crystal	case	method	remark	E_seg vs. slab center (negative favors segregation) [eV per La]
free-standing (101) slab of tetragonal (P42/nmc) HfO₂ with 6 cation layers	indexed on a 3.6 × 3.6 × 5.2 Å cell, with 2 H2O taken up on each face, doped with 1 La for Hf and 1 interstitial H per 45 Å² cell, dopants in the second cation layer at the face with the lower vacuum level before doping	PBEsol on r2SCAN+rVV10 geometries	the same calculation in r2SCAN+rVV10 missed its lab check; the doped film is only metastable	-0.031
unsupported (010) nanosheet comprising 6 cationic layers of orthorhombic Pca21-Hf₀.₅Zr₀.₅O₂	polar axis c, Hf and Zr in alternate planes, 2×1 cell, bare, doped with 2 La for Hf and 1 O vacancy per 53 Å² cell, dopants in the second cation layer	one-shot HSE06 on r2SCAN+rVV10 orbitals and geometries	the same calculation in r2SCAN+rVV10 missed its lab check; includes a move of the O vacancy to the surface; the doped film is only metastable with the dopants in the middle	-0.055
free-standing ZrO₂ slab (parent phase: monoclinic P21/c, orientation: (001), cation layers: 6)	2 × 1 lateral supercell, no passivation, La_Zr ×1 and F_O ×1 per 54 Å² cell, dopants in the second cation plane	LDA on r2SCAN+rVV10 geometries	the same calculation in r2SCAN+rVV10 missed its lab check	-0.360